DFT results

Calculations on Co on Al's site in wurtzite AlN in P63mc (charge +1, spin 5/2, about C3v symmetry, nucleus: Co with 4 N at 1.90 Å, part of the defect and with the most spin) with DD-PBE0 on HSE06 geometries (remark: not checked against measurements) yield a cobalt-59 electric quadrupole coupling constant eQV_zz/h of 13.5 MHz.

With r2SCAN meta-GGA, we obtain for diffusion of the interstitial B along the Σ5 (310)[001] symmetric tilt grain boundary in fluorite CoSi2 (remark: not checked against measurements; the defect's lowest form includes an antisite, and might come apart; some host atoms leave their sites in the lowest form) a defect segregation energy with respect to bulk CoSi2 (negative = bound) of -1.08 eV.